Simulation summary

[LAK] B2 CoGa (Pm-3m, cubic), +2% strain along [001], no Poisson relaxation: E_strain = 3.776 meV/atom, applied uniaxial stress (σ > 0 for tension) = 4.842 GPa
[PET-OMat-S (machine-learned potential)] TaNi5 (Cmmm, orthorhombic), biaxially strained by -2.25% in the (001) plane: E_strain = 11.07 meV/atom, mean in-plane stress σ∥ (positive = tensile) = -7.013 GPa
[PBEsol] Si (C2/m, monoclinic), biaxially strained by +1.5% in the (001) plane: E_strain = 4.489 meV/atom, mean in-plane stress σ∥ (positive = tensile) = 2.270 GPa
[r²SCAN+D3(BJ)] Ga2SeS (R3m), -1% uniaxial strain along [1-100]: E_strain = 0.753 meV/atom, applied uniaxial stress (σ > 0 for tension) = -1.050 GPa
[PBEsol] rock salt SrO, +2.4% (110) biaxial strain, out-of-plane dimension fixed: E_strain = 12.49 meV/atom, mean in-plane stress σ∥ (positive = tensile) = 4.857 GPa
[r2SCAN] SiO2 (Ibam, orthorhombic), biaxially strained by -1.2% in the (010) plane: E_strain = 1.139 meV/atom, mean in-plane stress σ∥ (positive = tensile) = -1.201 GPa
[PBEsol] AgLi2LaP2 (P-3m1, trigonal), +1.5% [0001] uniaxial strain: E_strain = 1.468 meV/atom, applied uniaxial stress (σ > 0 for tension) = 1.793 GPa
[r2SCAN] MgAgCl3 (P-31m, trigonal), +2.4% (11-20) biaxial strain, out-of-plane dimension fixed: E_strain = 4.167 meV/atom, mean in-plane stress σ∥ (positive = tensile) = 1.110 GPa
[PET-OMat-S (machine-learned potential)] Mg4NiRh (Cmmm, orthorhombic), biaxially strained by -1% in the (010) plane: E_strain = 1.286 meV/atom, mean in-plane stress σ∥ (positive = tensile) = -1.262 GPa
[r2SCAN] chalcopyrite CuAlTe2, +3% (100) biaxial strain, out-of-plane dimension fixed: E_strain = 17.75 meV/atom, mean in-plane stress σ∥ (positive = tensile) = 3.232 GPa
[Stillinger-Weber (force field)] Zn2HgSe2Te (Cm, monoclinic), +0.75% shear, axes [100] and [010]: E_strain = 0.119 meV/atom, tangential stress = 0.176 GPa
[PET-MAD-S 1.6 (machine-learned potential)] TaIrSi (F-43m, cubic), -1.5% [111] uniaxial strain: E_strain = 3.408 meV/atom, applied uniaxial stress (σ > 0 for tension) = -4.259 GPa